Calculated properties

r2SCAN meta-GGA gives an O atom (bonded to 1 In and 4 Zn; 2.95 Å from the defect) at interstitial H (charge -1; as a hydroxyl; nearest metals Zn at 2.3 Å, Zn at 2.3 Å, In at 2.5 Å, Zn at 2.6 Å and Zn at 2.6 Å) in amorphous InZnO_x (In/Zn = 1/5) (remark: not checked against measurements; a learned potential made the glass; it may ionize in a larger cell; metals trap two of the electrons, and in HSE06 such forms are almost never as stable as charge +1; includes a lasting rearrangement of the glass; without the cell's charged background, about 0.2 eV higher per unit of positive charge; with the core hole its sign may differ) an initial-state O 1s core-level binding energy shift relative to the O average in the defect-free film of -0.10 eV and an initial-state O 1s core-level binding energy shift relative to the same atom in the defect-free structure of -0.17 eV.
r2SCAN meta-GGA predicts that an O atom (bonded to 3 In and 1 Ga; 3.18 Å from the defect) at an O vacancy holding two H (charge 0; as two H on metals; the missing O was bonded to 3 In and 1 Zn; nearest metals In at 2.1 Å, In at 2.1 Å, In at 2.1 Å, In at 3.3 Å and In at 3.8 Å) in amorphous multicomponent oxide with In, Ga and Zn cations in a mole ratio of 4:1:1 (remark: not checked against measurements; a learned potential made the glass; includes a lasting rearrangement of the glass; with the core hole its sign may differ) has an initial-state O 1s core-level binding energy shift relative to the O average in the defect-free film of 0.22 eV and an initial-state O 1s core-level binding energy shift relative to the same atom in the defect-free structure of -0.07 eV.
r2SCAN meta-GGA gives an O atom (bonded to 2 In and 1 Zn; 3.61 Å from the defect) at an O vacancy holding one H (charge -1; as H on metal; the missing O was bonded to 3 In and 1 Ga; nearest metals In at 2.1 Å, In at 2.3 Å, Ga at 2.4 Å, In at 2.6 Å and Ga at 3.7 Å) in amorphous InGaZnO4 (remark: not checked against measurements; a learned potential made the glass; metals trap two of the electrons, and in HSE06 such forms are almost never as stable as charge +1; without the cell's charged background, about 0.2 eV higher per unit of positive charge; with the core hole its sign may differ) an initial-state O 1s core-level binding energy shift relative to the O average in the defect-free film of -0.42 eV and an initial-state O 1s core-level binding energy shift relative to the same atom in the defect-free structure of -0.01 eV.
r2SCAN meta-GGA predicts that an O atom (of a hydroxyl; neighbours Zn at 2.12 Å (which has 4 O), In at 2.22 Å (6 O), In at 2.23 Å (5 O); H at 0.975 Å; 0.97 Å from the defect) at interstitial H (charge +1; as a hydroxyl; nearest metals In at 2.5 Å, Zn at 2.6 Å, In at 2.8 Å, In at 2.8 Å and Zn at 2.8 Å) in amorphous multicomponent oxide with In, Ga and Zn cations in a mole ratio of 3:1:1 (remark: not checked against measurements; a learned potential made the glass; includes a lasting rearrangement of the glass; without the cell's charged background, about 0.2 eV higher per unit of positive charge; with the core hole its sign may differ) has an initial-state O 1s core-level binding energy shift relative to the O average in the defect-free film of 0.96 eV and an initial-state O 1s core-level binding energy shift relative to the same atom in the defect-free structure of 1.50 eV.
r2SCAN meta-GGA gives an O atom (bonded to 3 In and 1 Ga; 3.10 Å from the defect) at an O vacancy holding one H (charge +1; as H on metal; the missing O was bonded to 2 In and 2 Ga; nearest metals In at 2.2 Å, Ga at 2.4 Å, Ga at 2.4 Å, In at 2.8 Å and Ga at 3.4 Å) in amorphous InGaO_x (In/Ga = 1/1) (remark: not checked against measurements; a learned potential made the glass; without the cell's charged background, about 0.2 eV higher per unit of positive charge; with the core hole its sign may differ) an initial-state O 1s core-level binding energy shift relative to the O average in the defect-free film of 0.42 eV and an initial-state O 1s core-level binding energy shift relative to the same atom in the defect-free structure of 0.00 eV.
r2SCAN meta-GGA predicts that an O atom (bonded to 1 In and 2 Ga; 3.15 Å from the defect) at an O vacancy (charge +2; the missing O was bonded to 1 In, 1 Ga and 1 Zn; nearest metals Zn at 2.1 Å, Ga at 2.4 Å, In at 2.5 Å, In at 3.0 Å and Zn at 3.0 Å) in amorphous multicomponent oxide with In, Ga and Zn cations in a mole ratio of 4:2:3 (remark: not checked against measurements; a learned potential made the glass; without the cell's charged background, about 0.2 eV higher per unit of positive charge; with the core hole its sign may differ) has an initial-state O 1s core-level binding energy shift relative to the O average in the defect-free film of 0.10 eV and an initial-state O 1s core-level binding energy shift relative to the same atom in the defect-free structure of -0.10 eV.
r2SCAN meta-GGA gives an O atom (bonded to 2 Ga and 1 Zn; to 3 Ga and 1 Zn without the defect; 3.53 Å from the defect) at interstitial H (charge -1; as a hydroxyl; nearest metals Zn at 2.4 Å, In at 2.7 Å, Ga at 2.7 Å, Zn at 2.7 Å and In at 2.8 Å) in amorphous In-Ga-Zn oxide (In:Ga:Zn = 1:3:2) (remark: not checked against measurements; a learned potential made the glass; metals trap two of the electrons, and in HSE06 such forms are almost never as stable as charge +1; includes a lasting rearrangement of the glass; without the cell's charged background, about 0.2 eV higher per unit of positive charge; with the core hole its sign may differ) an initial-state O 1s core-level binding energy shift relative to the O average in the defect-free film of 0.15 eV and an initial-state O 1s core-level binding energy shift relative to the same atom in the defect-free structure of 0.04 eV.
r2SCAN meta-GGA gives an O atom (bonded to 3 In and 1 Zn; 3.28 Å from the defect) at an O vacancy (charge 0; the missing O was bonded to 3 In and 1 Zn; nearest metals In at 1.7 Å, Zn at 1.8 Å, In at 2.2 Å, In at 3.0 Å and In at 3.3 Å) in amorphous InZnO_x (In/Zn = 2/1) (remark: not checked against measurements; a learned potential made the glass; it may ionize in a larger cell; with the core hole its sign may differ) an initial-state O 1s core-level binding energy shift relative to the O average in the defect-free film of -0.13 eV and an initial-state O 1s core-level binding energy shift relative to the same atom in the defect-free structure of -0.04 eV.
r2SCAN meta-GGA gives an O atom (bonded to 2 In and 1 Zn; 1.54 Å from the defect) at interstitial H (charge +1; as a hydroxyl; nearest metals Zn at 2.4 Å, Zn at 2.4 Å, In at 2.7 Å, In at 2.8 Å and In at 2.8 Å) in amorphous In-Ga-Zn oxide (In:Ga:Zn = 2:1:3) (remark: not checked against measurements; a learned potential made the glass; without the cell's charged background, about 0.2 eV higher per unit of positive charge; with the core hole its sign may differ) an initial-state O 1s core-level binding energy shift relative to the O average in the defect-free film of -0.26 eV and an initial-state O 1s core-level binding energy shift relative to the same atom in the defect-free structure of -0.10 eV.
r2SCAN meta-GGA predicts that an O atom (bonded to 1 In and 3 Zn; to 1 In, 1 Ga and 2 Zn without the defect; 2.88 Å from the defect) at an O vacancy holding one H (charge -1; as H on metal; the missing O was bonded to 1 In, 1 Ga and 1 Zn; nearest metals Zn at 1.9 Å, In at 2.2 Å, Ga at 2.4 Å, Ga at 3.0 Å and Ga at 3.4 Å) in amorphous multicomponent oxide with In, Ga and Zn cations in a mole ratio of 2:1:1 (remark: not checked against measurements; a learned potential made the glass; metals trap two of the electrons, and in HSE06 such forms are almost never as stable as charge +1; includes a lasting rearrangement of the glass; without the cell's charged background, about 0.2 eV higher per unit of positive charge; with the core hole its sign may differ) has an initial-state O 1s core-level binding energy shift relative to the O average in the defect-free film of 0.02 eV and an initial-state O 1s core-level binding energy shift relative to the same atom in the defect-free structure of -0.28 eV.
r2SCAN meta-GGA predicts that an O atom (bonded to 1 In and 3 Zn; 3.27 Å from the defect) at an O vacancy holding one H (charge +1; as H on metal; the missing O was bonded to 4 In; nearest metals In at 2.1 Å, In at 2.2 Å, In at 2.2 Å, In at 2.4 Å and Zn at 3.5 Å) in amorphous In-Zn oxide (In:Zn = 1:1) (remark: not checked against measurements; a learned potential made the glass; without the cell's charged background, about 0.2 eV higher per unit of positive charge; with the core hole its sign may differ) has an initial-state O 1s core-level binding energy shift relative to the O average in the defect-free film of -0.01 eV and an initial-state O 1s core-level binding energy shift relative to the same atom in the defect-free structure of -0.01 eV.
r2SCAN meta-GGA predicts that an O atom (bonded to 2 In and 1 Zn; 2.58 Å from the defect) at interstitial H (charge -1; as H on metal; nearest metals In at 1.8 Å, Zn at 1.9 Å, In at 2.3 Å, Ga at 2.5 Å and Zn at 3.4 Å) in amorphous multicomponent oxide with In, Ga and Zn cations in a mole ratio of 5:1:3 (remark: not checked against measurements; a learned potential made the glass; usually not the lowest form at this charge; without the cell's charged background, about 0.2 eV higher per unit of positive charge; with the core hole its sign may differ) has an initial-state O 1s core-level binding energy shift relative to the O average in the defect-free film of -0.80 eV and an initial-state O 1s core-level binding energy shift relative to the same atom in the defect-free structure of -0.04 eV.